| Compound | Space group | Case | Method | Remark | Result |
|---|---|---|---|---|---|
| Y$_2$GeSiO$_7$ | Cm | +2% biaxial strain in the (001) plane | DFT-PBEsol | - | conduction-band effective mass 0.47 m₀ |
| Ni$_5$S$_8$ | C2/m | - | PET-OMat-S (machine-learned potential) | - | G$_{VRH}$ 33.05 GPa; Hill Young's modulus E$_H$ 84.96 GPa |
| monoclinic aluminum niobate | - | +1% uniaxial strain along [001] | DFT-PBEsol | doubtful | conduction-band effective mass 1.29 m₀ |
| WSeTe | - | sheet, +2% uniaxial strain in its plane, at right angles to a shortest lattice vector | GLLB-SC | - | hole effective mass (harmonic mean over directions) 0.417 m₀ |
| NaLuTi$_2$O$_6$ | Amm2 | at 5 GPa | WC | - | volume per atom 11.1 Å³ per atom |
| FeCr$_2$Te$_4$ | Fd$\bar{3}$m | - | DFT-r2SCAN | - | magnetic moment 0.32 μ_B/atom |
| Mo2Mn2Ni4P3 | Pmmn | - | DFT-PBE | - | magnetic moment 0.00 μ_B/atom |
| MgZnO$_2$ | P3m1 | +1% uniaxial strain along [0001] | DFT-PBEsol | - | average Poisson strain -0.313 % |